Computed values

When a Ga-on-Au substitution in hexagonal Sn<sub>3</sub>CuAu<sub>2</sub> [No. 194] (doped with 25% gallium) is calculated with DFT (PBE) (remark: doubtful), the electronic DOS in a window of about ±0.4 eV centered on the Fermi energy is 0.400 states/eV per atom.

We ran DFT (PBE) on TaIn [Pm-3m] and found that its mass per unit volume is 12.47 g/cm3, its ⟨d<sub>NN</sub>⟩ is 2.947 Å, its Ta–neighbour distance averaged over the 8 closest atoms is 2.947 Å and its In–neighbour distance averaged over the 8 closest atoms is 2.947 Å.